Calculated properties

the gas-phase abstraction MoF6 + SiH3 → MoF5 + SiH3F was studied in ωB97M-V//ωB97X-D3(BJ) (remark: this method missed its lab check on transition metals' reaction enthalpies), where its reaction enthalpy ΔHr (298 K) equals -285.7 kJ mol⁻¹, its reaction Gibbs energy ΔrG at 100 °C and 1 bar equals -298.5 kJ mol⁻¹, its reaction Gibbs energy ΔrG at 200 °C and 1 bar equals -301.4 kJ mol⁻¹, its reaction Gibbs energy ΔrG at 300 °C and 1 bar equals -304.2 kJ mol⁻¹ and its reaction Gibbs energy ΔrG at 400 °C and 1 bar equals -306.9 kJ mol⁻¹.
Within r2SCAN-D4//ωB97X-D3(BJ), the gas-phase reaction NH3 + cyclo[OSiH2OSiH2] → NH2SiH2OSiH2OH (second reactant: a molecular model of a siloxane ring of two Si; surface modeled: silica) (remark: not checked against measurements) is found to have a reaction enthalpy ΔHr (298 K) of -84.3 kJ mol⁻¹.
the gas-phase reaction WO2I2 + H2 → WO2HI + HI was studied in ωB97M-V//PBE0-D3(BJ) (remark: not checked against measurements), where its ΔrH(298 K) equals 109.0 kJ mol⁻¹, its ΔrG (298 K, 1 bar) equals 98 kJ mol⁻¹, its ΔrG (500 K, 1 bar) equals 90 kJ mol⁻¹ and its ΔrG (700 K, 1 bar) equals 83 kJ mol⁻¹.
the gas-phase ligand exchange ZnCl2 + BH3 → ZnHCl + BH2Cl was studied in PW6B95-D3(BJ)//ωB97X-D3(BJ) (remark: not checked against measurements), where its reaction enthalpy ΔHr (298 K) equals 9.5 kJ mol⁻¹.